When HfTaCN (P3m1, #156) is calculated with DFT-PBEsol, the density of states within about 0.2 eV of the Fermi energy is 0.198 states/eV per atom, the Fermi velocity averaged over the Fermi surface is 5.041 10⁵ m/s, the Drude plasma energy ħω_p averaged over directions is 3.890 eV, the ω_p (basal plane) is 3.176 eV, the c-axis Drude plasma frequency is 5.023 eV and the (ρλ)_avg over directions is 19.33 10⁻¹⁶ Ω m².